DFT results

HSE06 ΔSCF on r2SCAN+rVV10 geometries predicts that a surface Zn atom (bonded to 3 O, and to Cl of the adsorbate; 2.6 Å below the adsorbate-free surface's top heavy atom) beside reacted TiCl4 (split into Cl3Ti (on F, O and Zn) and Cl (on Zn)) on fluorinated wurtzite ZnO(10-10), with 11.9 F per nm² (coverage 0.75 per nm²) (remark: its lab check passed, but had no case like this; the surface is metastable, as it has a lower form; other products may be lower) has a Zn 2p3/2 CLS relative to the substrate component of 0.23 eV.